{"formula": "quartz (SiO2)", "sg": "P3221", "case": "C-Cu pair (C_O–Cu_i), μ_tot(q = -2) = 1 μB, μ_tot(q = -3) = 0 μB, q = -2 in a metastable atomic configuration", "xc": "HISS", "remark": "one charge is never the lowest (negative U); an unsure charge correction; such barriers missed their lab check, and real ones can be far lower", "electron capture barrier Eb (classical, CCD, initial charge state q = -2) [eV]": 0.24, "Marcus barrier for conduction-band electron capture by the -2 charge state [eV]": 0.25}
{"formula": "rutile TiO2", "sg": "P42/mnm", "case": "Os-on-Ti substitution (OsTi), total magnetic moment 2 μB for q = +2 and 3 μB for q = +1", "xc": "r2SCAN", "remark": "depends on the cell's size; such barriers missed their lab check, and real ones can be far lower", "electron capture barrier Eb (classical, CCD, initial charge state q = +2) [eV]": 0.18, "Marcus barrier for conduction-band electron capture by the +2 charge state [eV]": 0.19}
{"formula": "wurtzite AlN", "sg": "P63mc", "case": "Sr-on-Al substitution (SrAl), total magnetic moment 1 μB for q = 0 and 0 μB for q = -1", "xc": "HSE06", "remark": "the carrier changes its orbital on the way; from an extrapolated curve; such barriers missed their lab check, and real ones can be far lower", "Eb,p (classical, CC diagram, q = -1 before capture) [eV]": 0.10}
{"formula": "zinc-blende BN", "case": "N antisite on the B site (NB), μ_tot(q = -1) = 1 μB, μ_tot(q = -2) = 0 μB, q = -1 in a metastable atomic configuration", "xc": "r2SCAN", "remark": "such barriers missed their lab check, and real ones can be far lower", "electron capture barrier Eb (classical, CCD, initial charge state q = -1) [eV]": 0.00, "Marcus barrier for conduction-band electron capture by the -1 charge state [eV]": 0.00}
{"formula": "zinc-blende GaP", "sg": "F-43m", "case": "Ga vacancy (VGa), total magnetic moment 3 μB for q = 0 and 2 μB for q = -1", "xc": "HISS", "remark": "the spin is unsure; the carrier changes its orbital on the way; from an extrapolated curve; such barriers missed their lab check, and real ones can be far lower", "Eb,p (classical, CC diagram, q = -1 before capture) [eV]": 0.37}
{"formula": "monoclinic ZrO2", "sg": "P21/c", "case": "Ag on Zr's site, net spin 0 μB at charge +1 and 1 μB at charge 0", "xc": "HSE06", "remark": "the same atoms are lower as another defect; the spin is unsure; one charge is never the lowest (negative U); the carrier changes its orbital on the way; one vibration describes it poorly; from an extrapolated curve; such barriers missed their lab check, and real ones can be far lower", "electron capture barrier Eb (classical, CCD, initial charge state q = +1) [eV]": 0.00}
{"formula": "diamond cubic Si", "case": "Bi-N pair (Bi_Si–N_i), total magnetic moment 0 μB for q = +2 and 1 μB for q = +1", "xc": "DD-r²SCAN", "remark": "such barriers missed their lab check, and real ones can be far lower", "Eb,p (classical, CC diagram, q = +1 before capture) [eV]": 0.01, "Marcus activation energy for hole capture by the defect in charge state +1 [eV]": 0.01}
{"formula": "3C-SiC", "sg": "F-43m", "case": "Mo-on-Si substitution (MoSi), total magnetic moment 1 μB for q = +1 and 2 μB for q = 0", "xc": "r2SCAN", "remark": "from an extrapolated curve; such barriers missed their lab check, and real ones can be far lower", "Eb,p (classical, CC diagram, q = 0 before capture) [eV]": 0.35}
{"formula": "cassiterite (stannic oxide)", "case": "rhenium dopant on a tin site, total magnetic moment 2 μB for q = +1 and 3 μB for q = 0", "xc": "r2SCAN", "remark": "one charge would lose its carrier to a band; such barriers missed their lab check, and real ones can be far lower", "electron capture barrier Eb (classical, CCD, initial charge state q = +1) [eV]": 0.24, "Marcus barrier for conduction-band electron capture by the +1 charge state [eV]": 0.23, "Marcus activation energy for hole capture by the defect in charge state 0 [eV]": 0.40}
{"formula": "InGaZnO4", "sg": "P2/m", "case": "Hf-F pair (Hf_In–F_i), ordered cation arrangement, at the In site with 6 O nearest neighbours, mean distance 2.19 Å, net magnetization 1 μB in charge state +1 and 0 μB in charge state 0, metastable structure in charge state 0", "xc": "HSE06", "remark": "such barriers missed their lab check, and real ones can be far lower", "electron capture barrier Eb (classical, CCD, initial charge state q = +1) [eV]": 0.00, "Marcus barrier for conduction-band electron capture by the +1 charge state [eV]": 0.00, "Eb,p (classical, CC diagram, q = 0 before capture) [eV]": 0.00, "Marcus activation energy for hole capture by the defect in charge state 0 [eV]": 0.01}
{"formula": "monoclinic HfO2", "sg": "P21/c", "case": "vacancy of Hf next to a vacancy of O, on the O site with 3 Hf neighbours at a mean 2.08 Å, net spin 1 μB at charge -1 and 0 μB at charge -2", "xc": "DD-r²SCAN", "remark": "one charge is never the lowest (negative U); the carrier changes its orbital on the way; such barriers missed their lab check, and real ones can be far lower", "electron capture barrier Eb (classical, CCD, initial charge state q = -1) [eV]": 1.44, "Marcus barrier for conduction-band electron capture by the -1 charge state [eV]": 1.39}
{"formula": "alpha-Al2O3", "sg": "R-3c", "case": "Mg on Al's site next to a vacancy of O, net spin 1 μB at charge 0 and 0 μB at charge -1", "xc": "DD-r²SCAN", "remark": "such barriers missed their lab check, and real ones can be far lower", "electron capture barrier Eb (classical, CCD, initial charge state q = 0) [eV]": 1.29, "Marcus barrier for conduction-band electron capture by the 0 charge state [eV]": 1.01}
{"formula": "cubic GaAs", "case": "Zn-vacancy pair (ZnGa–VAs), total magnetic moment 0 μB for q = +2 and 1 μB for q = +1", "xc": "HSE06", "remark": "one charge is never the lowest (negative U); such barriers missed their lab check, and real ones can be far lower", "Eb,p (classical, CC diagram, q = +1 before capture) [eV]": 0.00, "Marcus activation energy for hole capture by the defect in charge state +1 [eV]": 0.00}
{"formula": "hexagonal La2O3", "case": "C-on-La substitution (CLa), μ_tot(q = -2) = 1 μB, μ_tot(q = -3) = 2 μB, q = -2 in a metastable atomic configuration", "xc": "DD-r²SCAN", "remark": "one charge is never the lowest (negative U); the same atoms are lower as another defect; the carrier changes its orbital on the way; one vibration describes it poorly; the host also self-traps holes; from an extrapolated curve; such barriers missed their lab check, and real ones can be far lower", "Eb,p (classical, CC diagram, q = -3 before capture) [eV]": 2.04}
{"formula": "cubic Y2O3", "sg": "Ia-3", "case": "Bi-on-Y substitution (BiY), Y site surrounded by 6 O atoms averaging 2.28 Å away, m_tot(q = -1) = 1 μB, m_tot(q = -2) = 0 μB, q = -1 not in its ground-state configuration", "xc": "HISS", "remark": "one charge is never the lowest (negative U); such barriers missed their lab check, and real ones can be far lower", "electron capture barrier Eb (classical, CCD, initial charge state q = -1) [eV]": 0.00, "Marcus barrier for conduction-band electron capture by the -1 charge state [eV]": 0.01}
{"formula": "beta-Ga2O3", "sg": "C2/m", "case": "N on O's site next to interstitial H, on the O site with 3 Ga neighbours at a mean 1.87 Å, net spin 1 μB at charge +1 and 0 μB at charge 0, in a metastable form at charge +1", "xc": "DD-r²SCAN", "remark": "one charge is never the lowest (negative U); the host also self-traps holes; from an extrapolated curve; such barriers missed their lab check, and real ones can be far lower", "Eb,p (classical, CC diagram, q = 0 before capture) [eV]": 0.01, "Marcus activation energy for hole capture by the defect in charge state 0 [eV]": 0.04}
{"formula": "wurtzite GaN", "sg": "P63mc", "case": "P-vacancy pair (PN–VGa), total magnetic moment 1 μB for q = -2 and 0 μB for q = -3", "xc": "HSE06", "remark": "the same atoms are lower as another defect; such barriers missed their lab check, and real ones can be far lower", "electron capture barrier Eb (classical, CCD, initial charge state q = -2) [eV]": 0.01, "Marcus barrier for conduction-band electron capture by the -2 charge state [eV]": 0.01}
{"formula": "wurtzite ZnO", "sg": "P63mc", "case": "Sn on Zn's site, net spin 0 μB at charge +2 and 1 μB at charge +1", "xc": "DD-r²SCAN", "remark": "such barriers missed their lab check, and real ones can be far lower", "Eb,p (classical, CC diagram, q = +1 before capture) [eV]": 1.19}
{"formula": "wurtzite BeO", "sg": "P63mc", "case": "B-on-Be substitution (BBe), total magnetic moment 0 μB for q = -1 and 1 μB for q = -2", "xc": "r2SCAN", "remark": "it has rearranged away from the named sites; one charge is never the lowest (negative U); such barriers missed their lab check, and real ones can be far lower", "electron capture barrier Eb (classical, CCD, initial charge state q = -1) [eV]": 0.70}
{"formula": "tetragonal SrTiO3", "sg": "I4/mcm", "case": "Co-on-Ti substitution (CoTi), total magnetic moment 4 μB for q = -1 and 3 μB for q = -2", "xc": "HSE06", "remark": "a real capture probably passes through an excited state; depends on the cell's size; may include a distortion of the host itself; such barriers missed their lab check, and real ones can be far lower", "electron capture barrier Eb (classical, CCD, initial charge state q = -1) [eV]": 0.09, "Marcus barrier for conduction-band electron capture by the -1 charge state [eV]": 0.11, "Marcus activation energy for hole capture by the defect in charge state -2 [eV]": 0.16}
{"formula": "beta-Si3N4", "sg": "P63/m", "case": "Al-Si pair (AlSi–SiN), N site surrounded by 3 Si atoms averaging 1.73 Å away, m_tot(q = 0) = 0 μB, m_tot(q = -1) = 1 μB, q = -1 not in its ground-state configuration", "xc": "HISS", "remark": "one charge is never the lowest (negative U); the pair isn't bound at some charges; such barriers missed their lab check, and real ones can be far lower", "electron capture barrier Eb (classical, CCD, initial charge state q = 0) [eV]": 0.04, "Marcus barrier for conduction-band electron capture by the 0 charge state [eV]": 0.03}
{"formula": "bixbyite In2O3", "sg": "Ia-3", "case": "Ir-on-In substitution (IrIn), at the In site with 6 O neighbors (average distance 2.18 Å), spin moment 1 μB in the +1 charge state and 0 μB in the 0 charge state", "xc": "r2SCAN", "remark": "the carrier changes its orbital on the way; such barriers missed their lab check, and real ones can be far lower", "electron capture barrier Eb (classical, CCD, initial charge state q = +1) [eV]": 0.10, "Marcus barrier for conduction-band electron capture by the +1 charge state [eV]": 0.10}
{"formula": "zinc-blende ZnSe", "sg": "F-43m", "case": "P-on-Se substitution (PSe), total magnetic moment 0 μB for q = +1 and 1 μB for q = 0", "xc": "HSE06", "remark": "one vibration describes it poorly; such barriers missed their lab check, and real ones can be far lower", "electron capture barrier Eb (classical, CCD, initial charge state q = +1) [eV]": 0.04}
{"formula": "HfSiO4", "sg": "I41/amd", "case": "Mn-on-Hf substitution (MnHf), total magnetic moment 4 μB for q = -1 and 5 μB for q = -2", "xc": "HISS", "remark": "such barriers missed their lab check, and real ones can be far lower", "electron capture barrier Eb (classical, CCD, initial charge state q = -1) [eV]": 1.79, "Marcus barrier for conduction-band electron capture by the -1 charge state [eV]": 2.04, "Eb,p (classical, CC diagram, q = -2 before capture) [eV]": 1.24, "Marcus activation energy for hole capture by the defect in charge state -2 [eV]": 0.60}
{"formula": "HfZrO4", "sg": "Pc", "case": "N on O's site, on the O site with 2 Hf + 1 Zr neighbours at a mean 2.11 Å, net spin 1 μB at charge +2 and 0 μB at charge +1, in a metastable form at charge +2", "xc": "r2SCAN", "remark": "such barriers missed their lab check, and real ones can be far lower", "electron capture barrier Eb (classical, CCD, initial charge state q = +2) [eV]": 1.31, "Marcus barrier for conduction-band electron capture by the +2 charge state [eV]": 1.15}